With r²SCAN, we obtain for YMnNi4 [Cmmm, orthorhombic] a single-crystal elastic constant C11 of 238 GPa, a single-crystal elastic constant C12 of 99.0 GPa, a single-crystal elastic constant C13 of 99.1 GPa, a single-crystal elastic constant C22 of 227 GPa, a single-crystal elastic constant C23 of 80.1 GPa and a single-crystal elastic constant C33 of 278 GPa.